Computed values

am-InGaZnO4 with a surface OH concentration of 6.9 per nm², O atom (in C5H8InO3; bonded to H and In; accepting an H bond from O) of the adsorbed product of the step O-In(acac)2* + H2O → O-In(OH)(acac)* + Hacac (earlier: In(acac)3 binds at O-H and loses acac as Hacac), surface coverage 0.86 nm⁻² | PBEsol ΔSCF on r2SCAN+rVV10 geometries (remark: its lab check passed, but had no case like this; one small patch, and a learned potential made the glass; the surface is metastable, as it has a lower form; the product may have lower forms) | O 1s core-level binding energy (CLBE, from the surface's pre-adsorption vacuum level, aligned to one measured peak): 535.94 eV | O 1s chemical shift referenced to the substrate's own O 1s line: 1.29 eV
amorphous SiO2 film surface with an areal OH density of 4.1/nm², FC6H4NH2 adsorbed, A = 1.45 nm², P = 10 Pa | transition-state theory on optB88-vdW//r2SCAN+rVV10 (remark: not checked against measurements; one patch of a glass that a learned potential made; the slab has a lower form) | log10(equilibrium coverage) of the molecularly adsorbed species at 250 °C, as a fraction of sites and with reactions neglected: -2.0
isolated Ba⁰–La⁰ atom pair, state: lowest found, energy reference: free atoms | scalar-relativistic MP2 (remark: not checked against measurements) | E_int at R = 1.5 Å: 64.64 eV | E_int at R = 1.6 Å: 45.31 eV | E_int at R = 1.8 Å: 22.04 eV | E_int at R = 2 Å: 10.25 eV | E_int at R = 2.2 Å: 4.476 eV | E_int at R = 2.4 Å: 1.603 eV
gas-phase dissociative electron attachment e⁻ + SnMe2I → SnMeI⁻ + CH3 | B2GP-PLYP-D3(BJ)//ωB97X-D3(BJ) (remark: not checked against measurements) | thermochemical threshold at 0 K: -0.03 eV
α-Al2O3 (space group R-3c), Se on O's site, net spin 0 μB at charge +6 and 1 μB at charge +5 | DD-r2SCAN (remark: it has rearranged away from the named sites; an unsure charge correction; such values missed their lab check) | classical (Franck-Condon) emission energy for radiative electron capture at charge +6: 6.07 eV | optical ionization energy (vertical) for hole detrapping from charge +6: 4.08 eV
porous OSG (SiCOH) network of composition Si27C18O45H54 with three Si atoms for every two methyl groups, one CO molecule, bottleneck geometry for a single cell: centre to nearest atom of the empty glass 2.83 Å, shortest guest–glass separation C···H 2.77 Å | rev-vdW-DF2 on r2SCAN+rVV10 geometries (remark: not checked against measurements; the glass is a bond-switching model; the top is approximate, as no saddle converged) | activation energy of permeability (peak of the lowest-barrier path across the glass, gas-phase reference): -0.16 eV | diffusion barrier (highest point on the lowest-barrier path through the glass, relative to the lowest-energy site): 0.11 eV
β-Si3N4(0001) surface with OH and NH densities of 6.0 and 6.0 nm⁻², respectively, reaction O-H* + Ru(EtCp)2 → O-Ru(EtCp)* + EtCpH (Ru(EtCp)2 = bis(ethylcyclopentadienyl)ruthenium) at a full inhibitor layer of (dimethylamino)trimethylsilane (bound by SiMe3(NMe2) + H* → SiC3H9* + C2H7N; 2.0 per nm²), less one molecule per cell,, A = 1.50 nm², P = 10 Pa | transition-state theory on rev-vdW-DF2//r2SCAN+rVV10 (remark: not checked against measurements; from a constrained structure, not a true saddle; the slab has a lower form; with estimated vibrations) | log10 of the site-normalized net reaction rate in s⁻¹ at 150 °C, with competing channels neglected: -15.0 | log10 of the site-normalized net reaction rate in s⁻¹ at 250 °C, with competing channels neglected: -11.1 | log10 of the site-normalized net reaction rate in s⁻¹ at 350 °C, with competing channels neglected: -8.5
pristine molybdenum (110) substrate, C atom (bonded to 2 H, N and C) of intact adsorbed BuNH2, surface coverage 0.89 nm⁻² | r2SCAN ΔSCF on r2SCAN+rVV10 geometries (remark: not checked against measurements) | core-level C 1s binding-energy shift (relative to C bonded to 2 H, N and C in gaseous BuNH2, after adding the adsorbate-free surface's work function): -0.53 eV | initial-state part of the C 1s shift (relative to C bonded to 2 H, N and C in gaseous BuNH2, after adding the adsorbate-free surface's work function): 1.86 eV | final-state (screening) part of the C 1s shift (relative to C bonded to 2 H, N and C in gaseous BuNH2, after adding the adsorbate-free surface's work function): -2.39 eV
unsupported 3-cation-layer ZrO2 (110) slab cleaved from the cubic Fm-3m phase, symmetry-restricted, without adsorbates | HSE06 on r2SCAN+rVV10 geometries (remark: this method missed its lab check; keeps its phase only while its symmetry is held; the k-mesh can miss a band edge) | IP (bulk VBM, average of both sides): 6.25 eV
the gas-phase reaction [V(vinyl)4]2 → 2 V(vinyl)4 | r2SCAN-D4//PBE0-D3(BJ) (remark: not checked against measurements; a ground state's spin is unsure; a species has a lower, rearranged form) | ΔH_298K of dissociation: 58.4 kJ mol⁻¹
decomposition of surface-bound CH2CH2I to surface-bound C2H4 and iodine adatom on Ir(111) | optB88-vdW//rev-vdW-DF2 (remark: the same calculation in rev-vdW-DF2 missed its lab check) | intrinsic activation energy of the surface step, from the adsorbed reactant: 0.10 eV
gaseous SF4, name: sulfur tetrafluoride | ωB97X-D3(BJ) | minimum S–F distance between central atom and ligand: 1.556 Å | center-to-ligand d_max(S–F): 1.651 Å | minimum bond angle θ(F–S–F): 88 deg | largest angle subtended at S by two F atoms: 173 deg